Calculated properties

Compound, Symmetry, Case, Theory, Remark, Result
triclinic HfZrO4 (HZO), No. 2, "Al at the Zr position (AlZr), ordered alloy", r2SCAN, -, "nearest-neighbour Al–O distance, charge state +1 1.82 Å; distance of the Al atom from the lattice site, charge +1 0.47 Å; nearest-neighbour Al–O distance, charge state 0 1.86 Å; distance of the Al atom from the lattice site, charge 0 0.36 Å"
rhombohedral ZnInGaO4 (indium gallium zinc oxide), No. 160, Al at the Zn position (AlZn), r2SCAN, -, "nearest-neighbour Al–O distance, charge state +1 1.82 Å; distance of the Al atom from the lattice site, charge +1 0.07 Å"
monoclinic WO3 (tungsten trioxide), No. 14, Al at the W position (AlW), HSE06, this charge state isn't settled, "nearest-neighbour Al–O distance, charge state +3 1.73 Å; distance of the Al atom from the lattice site, charge +3 0.80 Å; nearest-neighbour Al–O distance, charge state +2 1.72 Å; distance of the Al atom from the lattice site, charge +2 0.81 Å; nearest-neighbour Al–O distance, charge state +1 1.75 Å; distance of the Al atom from the lattice site, charge +1 0.68 Å"